Computed values

* HfZrNb₂O₈ (I-42m, tetragonal): RPBE energy of mixing from HfNbO4 and ZrNbO4 in the P-4m2 structure 0.018 meV/atom